Calculations on Sr2CrReO6 (space group Fm-3m) with PBE+U yield a largest spin moment on one atom of 2.730 μB.